Computed values

Crystal  Space group  Theory  ΔE_f [eV atom⁻¹]
Y2AsTe  R-3m  r2SCAN  -1.78